Computed values

| Formula | Case | Functional | Remark | Bader charge on the reacting O atom in the transition state [e] | Bader charge on the reacting H atom in the transition state [e] | Bader charge on the reacting Sn atom in the transition state [e] | Bader charge on the reacting N atom in the transition state [e] |
|---|---|---|---|---|---|---|---|
| SiO2(101) (α-cristobalite, 4.9 single silanols/nm²) | reaction Ga-O-H* + Sn(NMe2)4 → Ga-O-Sn(NMe2)3* + HNMe2 (next cycle's ligand exchange; following O-H* + GaMe3 → O-GaMe2* + CH4 and then O-GaMe2* + H2O → O-GaMe(OH)* + CH4 and then O-GaMe(OH)* + H2O → O-Ga(OH)2* + CH4; the grafted Ga is bonded to one O and one OH of the surface), 1.63 nm² cell | r²SCAN+rVV10 | the starting surface has a lower form; charges from the smooth valence density | -1.28 | 0.56 | 2.12 | -1.26 |